First-principles data

We ran ωB97M-V/SMD//B3LYP-D4 with no outer waters on [Sn(C2H8N2)(H2O)2]²⁺ in aqueous solution (distorted seesaw, singlet, ligand bound by 2 amine N; ligand, in any protonation state: ethylenediamine) and found that its WBI of the Sn–N bond to the ligand's amino group is 0.47, its min. Sn–O(aqua) Wiberg bond order (WBO) is 0.23 and its greatest Sn–O_w Wiberg index among the water ligands is 0.25.